First-principles data

W(110) (clean surface), surface W atom (bonded to 10 W, and to Cl of the adsorbate; level with the adsorbate-free surface's top heavy atom; one of 7 alike) beside reacted WCl6 (split into Cl4W (on W) and 2 × Cl (on W)), coverage 0.88 × 10¹⁴ cm⁻² by r²SCAN ΔSCF on r²SCAN+rVV10 geometries (remark: its lab check passed, but had no case like this; other products may be lower) => W 4f7/2 binding energy (referenced to the Fermi level, calibrated to one measured line) 31.25 eV, XPS chemical shift of W 4f7/2 from the substrate component -0.15 eV, W 4f7/2 BE shift from the substrate line (initial-state part only) 0.02 eV, final-state (screening) contribution to the W 4f7/2 binding energy shift from the substrate line -0.17 eV
bare Pt(111), W atom (in Cl3W; bonded to 3 Cl, and to 3 Pt of the surface) of the adsorbed product of the step WCl4* → WCl3* + Cl* (earlier: WCl5 dissociates at its bond to Cl), coverage 0.94 per nm² by r²SCAN ΔSCF on r²SCAN+rVV10 geometries (remark: its lab check passed, but had no case like this; the program warned about the relaxation's electronic state; its calibration, in a metal, may not carry over; the product may have lower forms; less sure for a transition metal in a compound) => W 4f7/2 binding energy (referenced to the Fermi level, calibrated to one measured line) 33.14 eV